DFT results

Task: estimate the rigid-ion Morse (force field) result for MgSiO3 [C2/m].
Answer: K$_{0}$ 145 GPa
Experimentally, MgSiO3 (perovskite, Pnma) has a bulk modulus of 247 GPa (single crystal, 298 K, isothermal, K0' = 4, X-ray diffraction compression).

Q: What does MACE-MPA-0 (machine-learned potential) give for trigonal CoCuSn$_{2}$ [P-3m1]?
A: The K$_{0}$ is 95 GPa.